Computed values

formula & symmetry & method & remark & result \\
\hline
Al$_3$Ir & #194 & r2SCAN + Boltzmann transport with electron-phonon scattering & this method missed its lab check & a-axis phonon-limited resistivity at 295 K 23.7 uOhm cm; c-axis phonon-limited resistivity at 295 K 31.4 uOhm cm; resistivity due to phonon scattering at T = 295 K (1/σ$_{avg}$, with σ averaged over directions) 25.8 uOhm cm; electron mean free path at 295 K, ρλ/ρ$_{ph}$ 11.8 nm \\
B19 IrMo & #51 & r2SCAN + Boltzmann transport & this method missed its lab check; the phonons aren't converged & a-axis phonon-limited resistivity at 295 K 11.2 uOhm cm; electrical resistivity due to phonon scattering at 295 K, current along b 11.3 uOhm cm; c-axis phonon-limited resistivity at 295 K 11.3 uOhm cm; phonon-limited electrical resistivity at 295 K, averaged over directions 11.3 uOhm cm \\
In$_2$LiRu & #225 & RPBE + Boltzmann transport with electron-phonon scattering & the same calculation in r2SCAN missed its lab check & resistivity due to electron-phonon scattering at 295 K 11.9 uOhm cm; electron mean free path at 295 K, ρλ/ρ$_{ph}$ 8.66 nm \\
CsCl-type OsTi & - & RPBE + Boltzmann transport with electron-phonon scattering & the same calculation in r2SCAN missed its lab check & resistivity due to electron-phonon scattering at 295 K 4.47 uOhm cm; electron mean free path at 295 K, ρλ/ρ$_{ph}$ 46.8 nm \\
hcp Hf & - & RPBE + Boltzmann transport with electron-phonon scattering & - & a-axis phonon-limited resistivity at 295 K 29.1 uOhm cm; c-axis phonon-limited resistivity at 295 K 28.2 uOhm cm; resistivity due to phonon scattering at T = 295 K (1/σ$_{avg}$, with σ averaged over directions) 28.8 uOhm cm; electron mean free path at 295 K, ρλ/ρ$_{ph}$ 4.93 nm \\
bcc Nb & - & PBEsol + Boltzmann transport & the mean free path is too short for Boltzmann transport to be reliable & resistivity due to electron-phonon scattering at 295 K 15.8 uOhm cm; resistivity due to electron-phonon scattering at 373 K 20.2 uOhm cm; resistivity due to electron-phonon scattering at 673 K 36.4 uOhm cm \\
CsCl-type LaTl & #221 & r2SCAN + Boltzmann transport with electron-phonon scattering & this method missed its lab check & resistivity due to electron-phonon scattering at 295 K 57.5 uOhm cm; electron mean free path at 295 K, ρλ/ρ$_{ph}$ 4.25 nm \\
CsCl-type MgY & - & PBEsol + Boltzmann transport with electron-phonon scattering & the same calculation in r2SCAN missed its lab check & resistivity due to electron-phonon scattering at 295 K 46.3 uOhm cm; electron mean free path at 295 K, ρλ/ρ$_{ph}$ 2.50 nm \\